Mg4MnV3(PO4)4(OH)F3 (space group P1); r2SCAN+U; formation energy -2.70 eV/atom
Cd2Sc2O5 (space group Amm2); DFT-r2SCAN; formation energy -2.67 eV/atom